Simulation summary

ferroelectric orthorhombic hafnium(IV) oxide, complex formed by Sc on the Hf site and C on the O site, q = -1, 3-coordinate O site, point group C1 by RPBE at r²SCAN's lattice (remark: the structure may be metastable in r2SCAN) → length of the defect's C-O bond 1.554 Å
bare W(110), surface W atom (bonded to 10 W, and to C and O of the adsorbate; 0.1 Å above the adsorbate-free surface's top heavy atom) beside intact adsorbed acetone, coverage 0.88 per nm² by PBEsol ΔSCF on r²SCAN+rVV10 geometries (remark: its lab check passed, but had no case like this) → binding energy E$_b$ of the tungsten 4f7/2 level with respect to the Fermi energy after calibration to one experimental line 31.32 eV, W 4f7/2 CLS relative to the substrate component -0.07 eV
CI$_2$ + H⁺ dissociation channel of isolated CHI$_2$⁺ by ωB97M-V//ωB97X-D3(BJ) (remark: not checked against measurements) → D(0 K) 9.56 eV
the gas-phase reaction RuCp2 + Si(OH)3(Si(OH)3) → Ru(Si(OH)3)Cp + Si(OH)3(cyclo[CHCHCHCHCH]), second reactant: a molecular model of an oxygen vacancy, which is an Si-Si bond; surface modeled: silica by transition-state theory with Eckart tunneling on r²SCAN-D4//ωB97X-D3(BJ) (remark: not checked against measurements; in ωB97M-V at 300 °C it's limited by the products' separation, so only an upper bound; the new group bends back onto the metal, which a surface may not allow) → log₁₀ of the rate coefficient in cm³ molecule⁻¹ s⁻¹ at 100 °C in the high-pressure limit -45.8, log₁₀ of the rate coefficient in cm³ molecule⁻¹ s⁻¹ at 200 °C in the high-pressure limit -37.7, log₁₀ of the rate coefficient in cm³ molecule⁻¹ s⁻¹ at 300 °C in the high-pressure limit -32.4, log₁₀ of the rate coefficient in cm³ molecule⁻¹ s⁻¹ at 400 °C in the high-pressure limit -28.7
CH$_3$CH$_2$CH$_3$* dissociation to CH$_3$CH$_2$CH$_2$* + H* at the (111) surface of nickel by rev-vdW-DF2 (remark: not checked against measurements) → reaction energy at infinite separation of the adsorbed species 0.08 eV
gaseous AlCl2(NCO) by PBE0-D3(BJ) → dipole moment μ 0.81 D, E(HOMO) -9.08 eV, computed frontier orbital energy gap 7.75 eV, ZPE 45.2 kJ mol⁻¹, standard molar entropy at 298 K 360 J/(mol K), ω of the strongest IR band (harmonic) 2406 1/cm
CF$_3$C(O)$_2$CHC(CF$_3$)O adsorbed on the Cu(111) surface by r²SCAN+rVV10//rev-vdW-DF2 (remark: the same calculation in rev-vdW-DF2 missed its lab check) → ΔE$_f$ [H$_2$O(g)/CH$_4$(g)/HF(g)/H$_2$(g) reference] 9.99 eV
zinc-blende GaP [F-43m], Cu on Ga's site by r2SCAN (remark: this charge state isn't settled) → copper Bader net charge at a total defect charge of 0 0.36 e
a single Cu adatom on Ru(0001) with a quarter monolayer of N by RPBE (remark: the same calculation in r2SCAN+rVV10 missed its lab check on metal adatoms; the added element's arrangement is assumed) → E$_b$ of the adatom relative to the free atom (negative = bound) -2.394 eV
amorphous Si$_3$N$_4$ with 4.3×10¹⁴ cm⁻² NH$_2$ and 4.3×10¹⁴ cm⁻² NH, reaction N-H* + Hf(NMe2)4 → N-Hf(NMe2)3* + HNMe2 (Hf(NMe2)4 = tetrakis(dimethylamido)hafnium) at a full inhibitor layer of benzotriazole (bound by benzotriazole + NH2* → C6H4N3* + NH3; 3.4 per nm²), less one molecule per cell,, 1.16 nm² of surface per supercell by r²SCAN+rVV10 (remark: one patch of a glass that a learned potential made; the slab has a lower form) → Bader atomic charge of the Hf atom taking part in the reaction, at the transition state 2.42 e
hydroxylated monoclinic ZrO2(-111), with 4.5 bridging OH per nm², reaction OH* + BuPO3H2 → O2P(OH)Bu* + H2O (BuPO3H2 = butylphosphonic acid), 1.33 nm² cell by HSE06-D3(BJ)//r²SCAN+rVV10 (remark: not checked against measurements) → adsorbed-product state energy with respect to the isolated reactants -3.09 eV, ΔE, separated reactants → separated products -1.77 eV, byproduct desorption energy, E$_{des}$ 1.32 eV
GaN in the flat-layer P6_3/mmc-type hexagonal structure (planarity imposed), with Li on 8.33% and Nb on 8.33% of cation sites, unstressed, disorder represented by a single Ga$_{40}$Li$_4$Nb$_4$N$_{48}$ quasirandom cell by r²SCAN+rVV10 → ECN of N 3.8, mean bond length around N 1.960 Å
wurtzite AlN doped with Zn on 18.8% of cation sites and charge-compensated by vacancies on 6.25% of the N sites, unstressed, disorder represented by a single Al$_{39}$Zn$_9$N$_{45}$ quasirandom cell by r²SCAN+rVV10 → mean Z*$_⊥$(Al), perpendicular to c 2.51 e, mean Born dynamical charge of Al along [0001] or [001] (c axis) 2.62 e, mean Z*$_⊥$(Zn), perpendicular to c 1.59 e, mean Born dynamical charge of Zn along [0001] or [001] (c axis) 1.88 e, mean Z*$_⊥$(N), perpendicular to c -2.50 e, mean Born dynamical charge of N along [0001] or [001] (c axis) -2.65 e
tetragonal LuNi$_4$As$_2$ [P4$_2$/mnm, No. 136], relaxed using the r2SCAN functional by PBEsol → mean Fermi velocity v$_F$ 2.95 ×10⁵ m/s
indium mononitride, interstitial H, charge state +1, free-carrier scattering neglected, defect concentration 1 × 10²⁰ cm⁻³ by PBEsol (partly with r²SCAN force constants) + T-matrix and Boltzmann transport (remark: the same calculation in r2SCAN missed its lab check on dopants that give free carriers; the defect's scattering is probably a little low; from a small supercell, whose images affect the defect strongly; the host's gap nearly or wholly closes in this functional; rough, as an atom is too loosely held to be harmonic) → mean phonon scattering rate at 0.5 THz due solely to defect-induced IFC changes 0.018 ns⁻¹, mean phonon scattering rate at 1 THz due solely to defect-induced IFC changes 0.36 ns⁻¹, mean phonon scattering rate at 1.5 THz due solely to defect-induced IFC changes 3.1 ns⁻¹, mean phonon scattering rate at 2 THz due solely to defect-induced IFC changes 30 ns⁻¹, mean phonon scattering rate at 3 THz due solely to defect-induced IFC changes 41 ns⁻¹, mean phonon scattering rate at 4 THz due solely to defect-induced IFC changes 29 ns⁻¹
W_Al defect 4.2 Å beneath the Al/Ru-terminated (110) surface of RuAl by rev-vdW-DF2 → W height above the topmost atoms of the clean surface -4.21 Å, W off-centering distance 0.01 Å, nearest-neighbor W–Ru distance 2.60 Å, nearest-neighbor W–Al distance 3.00 Å, AIM atomic charge q_W 0.79 e, maximum relaxation distance of any host atom 0.07 Å
non-crystalline In–Ga–Zn oxide with [In]:[Ga]:[Zn] = 2:2:1, O atom (bonded to 1 In, 2 Ga and 1 Zn; 2.75 Å from the defect) at interstitial H (charge -1; as H on metal; nearest metals Ga at 1.6 Å, In at 2.7 Å, Zn at 2.8 Å, In at 3.1 Å and Ga at 3.5 Å) by HSE06 on r²SCAN geometries (remark: such values missed their lab check; a learned potential made the glass; usually not the lowest form at this charge; includes a lasting rearrangement of the glass; the sign means little, as η is near 1) → nuclear quadrupole coupling constant C_Q of ¹⁷O -2.15 MHz
gas-phase reaction Al(iPr-amd)(CH3)2 → Al(CH3)2 + iPr-amd, iPr-amd: N,N'-diisopropylacetamidinate by a collision-limit estimate on ωB97M-V//PBE0-D3(BJ) with Lindemann falloff (remark: not checked against measurements) → log10 of the upper-bound first-order rate constant (s⁻¹) at 300 °C under 100 Pa of N$_2$ -26.8
gaseous Ru(N2), name: (dinitrogen)ruthenium by ωB97M-V//ωB97X-D3(BJ) (remark: spin-contaminated) → change in anion energy upon geometry optimization from the neutral structure -0.02 eV
aqueous equilibrium [Hf(H2O)8]⁴⁺ + F⁻ ⇌ [HfF(H2O)7]³⁺ + H2O by DLPNO-CCSD(T)/CBS//B3LYP-D4 plus ωB97M-V/SMD solvation with no outer waters (remark: the same calculation in ωB97M-V/SMD missed its lab check; the method's mean absolute error on like measurements is 9.5 log units) → log₁₀ K$_{bind}$ (25 °C) 30.4
V_O filled by one H in amorphous Ga-Zn-O, Ga:Zn = 5:1, avg. over sites by DD-PBE0 + transition-state theory with r²SCAN prefactors (remark: a learned potential made the glass; not checked against measurements) → log₁₀ Γ (Γ in s⁻¹), minimum-barrier H hop between metal sites, charge +1, T = 100 °C -7.3, log₁₀ Γ (Γ in s⁻¹), minimum-barrier H hop between metal sites, charge +1, T = 250 °C -1.4, log₁₀ Γ (Γ in s⁻¹), minimum-barrier H hop between metal sites, charge +1, T = 400 °C 1.8
α-cristobalite SiO2(101) with 4.9 single silanols per nm², etch step (*CH2)(*O)2SiF + HCl(g) → (*CH2)(*O)SiClF + *OH (HCl breaking the Si-O back bond; CH2 in place of one of the site's O neighbours), 1.63 nm² cell by r²SCAN+rVV10 → energy of the highest occupied state of the initial slab, referenced to vacuum -8.18 eV, lowest unoccupied level of the slab relative to the vacuum level before reaction -1.49 eV, Δμ$_z$ per cell (TS − initial surface, z pointing out of the surface) -0.30 e Å
gaseous Ti(NH2)(NMe2), name: amido(dimethylamido)titanium by PBE0-D3(BJ)//ωB97X-D3(BJ) (remark: not checked against measurements) → negative-ion vertical detachment energy 0.31 eV
gas-phase reaction Se(vinyl)2 → Se(vinyl) + vinyl by PBE0-D3(BJ) → Se-C bond distance to the departing ligand in the reactant complex 1.889 Å, total Mayer-Wiberg bond order to the leaving ligand 1.04, k$_{rel}$ (relaxed force constant) of the bond undergoing dissociation 296 N/m, Bader fragment charge of the leaving ligand before dissociation -0.15 e, bond snapping energy (electronic, unrelaxed fragments) 328 kJ mol⁻¹
clean, distorted cubic TaN(100) surface, Si atom (in Cl2HSi; bonded to H and 2 Cl, and to Ta of the surface) of reacted SiHCl3 (split into Cl2HSi (on Ta) and Cl (on Ta)), adsorption density 0.65 nm⁻² by PBEsol ΔSCF on r²SCAN+rVV10 geometries (remark: not checked against measurements; the thin slab distorts; the surface is metastable, as it has a lower form; the slab is probably too thin, so it may be 0.4 eV off; other products may be lower) → Si 2p3/2 core-electron binding energy shift (ΔCEBE) relative to Si attached to H and 3 Cl in an isolated SiHCl$_3$ molecule, after adding the adsorbate-free slab's work function -4.50 eV
tetragonal LaIrAs [I4$_1$md, No. 109], relaxed using the r2SCAN functional by r²SCAN with spin–orbit coupling + Boltzmann transport with a constant relaxation time (remark: the same calculation in r2SCAN missed its lab check on Hall coefficients for a constant mean free path; a component's sign depends on the scattering that is assumed) → weak-field ordinary Hall coefficient at 295 K with the magnetic field along the a axis 2.93 ×10⁻¹⁰ m³/C, 295 K low-field ordinary Hall coefficient (B along c, electrons negative, holes positive) -0.785 ×10⁻¹⁰ m³/C, ordinary Hall effect (OHE) coefficient averaged over orientations at 295 K (weak field, negative for electrons) 1.69 ×10⁻¹⁰ m³/C
tetragonal (P42/nmc) HfO2 with Ga on 12.5% of the cation sites and Nb on 12.5% of the cation sites, stress-free, one quasi-random Hf24Ga4Nb4O64 cell by r²SCAN+rVV10 (remark: the tetragonal cell is distorted, and is tetragonal only on average) → cell volume normalised by the number of cation sites 33.03 Å³
non-crystalline In–Ga–Zn oxide with [In]:[Ga]:[Zn] = 1:1:4, O atom (bonded to 3 In and 1 Zn; 3.44 Å from the defect) at interstitial H (charge -1; as a hydroxyl; nearest metals In at 2.4 Å, Zn at 2.5 Å, In at 2.6 Å, Zn at 2.6 Å and Ga at 3.5 Å) by r2SCAN (remark: such values missed their lab check; a learned potential made the glass; it may ionize in a larger cell; metals trap two of the electrons, and in HSE06 such forms are almost never as stable as charge +1) → nuclear quadrupole coupling constant C_Q of ¹⁷O 1.87 MHz, electric field gradient asymmetry parameter 0.43
gas-phase ion-pair formation e⁻ + BMeF → BF⁺ + CH3⁻ + e⁻ by ωB97M-V//ωB97X-D3(BJ) (remark: not checked against measurements) → 0 K thermochemical threshold energy 13.08 eV
reaction Ir(EtCp)(chd)* → Ir(EtCp)* + chd* on Ir(111) precovered with 1.2 (EtCp) per nm², 1.61 nm² cell, chd: 1,3-cyclohexadiene by RPBE//rev-vdW-DF2 (remark: the reactant is unbound in this method, so this means little) → activation energy from the adsorbed reactant 3.58 eV
wurtzite Al0.83Sc0.17N with Y on 4.17% of the cation sites, stress-free, one quasi-random Al38Sc8Y2N48 cell, uniform polarization reversal through the layered hexagonal structure by r2SCAN → spontaneous polarization P$_s$ (half the switched charge along c) 120.6 μC cm⁻²
gas-phase dissociative ionization e⁻ + WCp(CO)(NO) → WCp(NO)⁺ + CO + 2 e⁻ by B2GP-PLYP-D3(BJ)//ωB97X-D3(BJ) (remark: not checked against measurements; the double hybrid and the other functionals disagree; a ground state's spin is unsure) → 0 K thermochemical threshold energy 9.89 eV